{"compound": "clean (0001) surface of ruthenium", "system": "reaction Hf(NMe2)4 → C8H23HfN4* + H* (by C-H scission; Hf(NMe2)4 = tetrakis(dimethylamido)hafnium) at a full inhibitor layer of trimethoxy(propyl)silane (bound by Si(nPr)(OMe)3 → SiC6H15O3* + ½ H2; 1.9 per nm²), 1.57 nm² surface unit cell, gas-phase pressure of 10 Pa", "method": "transition-state theory on optB88-vdW//r²SCAN+rVV10", "remark": "not checked against measurements; with estimated vibrations", "Arrhenius activation energy at 250 °C, relative to the adsorbed state [eV]": 1.30, "log10 of the forward rate constant from the adsorbed state (s⁻¹) at 250 °C": -3.9, "log10(k_rev/s⁻¹) at 250 °C": 6.2, "log10 of the reaction probability at 250 °C": -14.8}
{"compound": "a-SiO2 with a surface OH coverage of 4.1 per nm²", "system": "reaction O-H* + Hf(NO3)4 → O-Hf(NO3)3* + HNO3, 1.45 nm² surface unit cell, gas-phase pressure of 10 Pa", "method": "transition-state theory on optB88-vdW//r²SCAN+rVV10", "remark": "r2SCAN+rVV10 missed its lab check on sticking probabilities; one patch of a glass that a learned potential made; the slab has a lower form", "Arrhenius activation energy at 250 °C, relative to the adsorbed state [eV]": 1.21, "log10 of the forward rate constant from the adsorbed state (s⁻¹) at 250 °C": 2.9, "log10(k_rev/s⁻¹) at 250 °C": 8.1, "log10 of the reaction probability at 250 °C": -2.4}
{"compound": "a-Si3N4 surface bearing 4.3 NH2 groups and 4.3 NH groups per nm²", "system": "reaction [CH3O3S]* + Ru(tmm)(CO)3 → [CH3O3S]Ru(tmm)(CO)2* + CO (Ru(tmm)(CO)3 = tricarbonyl(trimethylenemethane)ruthenium) at a full inhibitor layer of methanesulfonic acid (bound by MeSO3H + NH2* → CH3SO3* + NH3; 3.4 per nm²), less one molecule per cell,, 1.16 nm² surface unit cell, gas-phase pressure of 10 Pa", "method": "transition-state theory on HSE06-D3(BJ)//r²SCAN+rVV10", "remark": "not checked against measurements; an unconfirmed saddle; its edge-sharing tetrahedra may be unusually reactive; one patch of a glass that a learned potential made; the slab has a lower form; with estimated vibrations", "Arrhenius activation energy at 250 °C, relative to the adsorbed state [eV]": 1.92, "log10 of the forward rate constant from the adsorbed state (s⁻¹) at 250 °C": -5.0, "log10(k_rev/s⁻¹) at 250 °C": 7.4, "log10 of the reaction probability at 250 °C": -16.8}
{"compound": "a-HfO2 with a surface OH coverage of 6.7 per nm²", "system": "reaction [C4H10O3Si]H* + HfCp(NMe2)3 → [C4H10O3Si]Hf(C5H5)(NMe2)2* + HNMe2 (HfCp(NMe2)3 = (cyclopentadienyl)tris(dimethylamido)hafnium) at a full inhibitor layer of butyltrihydroxysilane (bound by Si(nBu)(OH)3 + OH* → SiC4H11O3* + H2O; 4.2 per nm²), 1.19 nm² surface unit cell, gas-phase pressure of 10 Pa", "method": "transition-state theory on r²SCAN+rVV10", "remark": "not checked against measurements; from a constrained structure, not a true saddle; one patch of a glass that a learned potential made; the reference layer relaxed to a lower form; with estimated vibrations", "Arrhenius activation energy at 250 °C, relative to the adsorbed state [eV]": 0.48, "lg(A/s⁻¹) for the forward reaction of the adsorbed reactant, T = 250 °C": 8.1, "log10 of the forward rate constant from the adsorbed state (s⁻¹) at 250 °C": 3.4, "log10 of the reaction probability at 250 °C": -9.1}